Computed values

| compound | case | method | remark | ground-state IAO charge of O [e] |
|---|---|---|---|---|
| amorphous HfO2 film on amorphous InGaZnO4 | O atom (bonded to 1 Sn at 2.07 Å and 3 In at 2.11 to 2.35 Å; bonded to the added Sn; 3.3 Å into the amorphous InGaZnO4 from the interface) at Sn on Ga's site (charge +1; 3.3 Å into the amorphous InGaZnO4 from the interface) in a stack | HSE06 | one small model of the interface; includes a wider rearrangement of the stack | -0.83 |
| Si(110)–SiO2 interface | O atom (bonded to 2 Si at 1.64 to 1.67 Å with an angle of 141°; 2.6 Å from the defect's centre; 0.4 Å into the Si from the interface) at a Si vacancy (charge -1; spin moment 1 μB; 2.9 Å into the Si from the interface) in a stack | HSE06 | one small model of the interface | -0.90 |
| amorphous HfO2 film on amorphous InGa3Zn2O8 | O atom (bonded to 1 O at 1.29 Å and 1 In at 2.21 Å with an angle of 125°; 2.4 Å from the defect's centre; 2.1 Å into the amorphous InGa3Zn2O8 from the interface) at a Ga vacancy with added H (charge +1; spin moment 1 μB; 1.4 Å into the amorphous InGa3Zn2O8 from the interface) in a stack | HSE06 | one small model of the interface; includes a wider rearrangement of the stack; atoms move off their sites; the passivant doesn't stay bonded at the defect | -0.21 |
| amorphous Al2O3 film on amorphous In3GaZn2O8 | O atom (bonded to 2 Al at 1.76 to 1.84 Å and 1 Ga at 1.80 Å; 2.8 Å from the defect's centre; 0.2 Å into the amorphous Al2O3 from the interface) at an O vacancy with added F (charge +1; 1.2 Å into the amorphous In3GaZn2O8 from the interface) in a stack | HSE06 | one small model of the interface | -0.84 |
| Al2O3/4H-SiC(0001) interface | O atom (bonded to 4 Al at 1.84 to 2.20 Å; 4.3 Å from the defect's centre; 3.1 Å into the amorphous Al2O3 from the interface at the Si face (0001) of 4H-SiC) at an O vacancy (charge +2; 5.3 Å into the amorphous Al2O3 from the interface at the C face (000-1) of 4H-SiC) in a stack | HSE06 | one small model of the interface; includes a wider rearrangement of the stack | -0.86 |
| interface model of orthorhombic HfO2(100) on a-SiO2 | O atom (bonded to 1 Si at 1.60 Å and 1 Hf at 2.06 Å with an angle of 103°; 2.6 Å from the defect's centre; 0.9 Å into the amorphous SiO2 from the interface) at interstitial H (charge -1; 1.1 Å into the orthorhombic HfO2 from the interface) in a stack | HSE06 | one small model of the interface | -0.88 |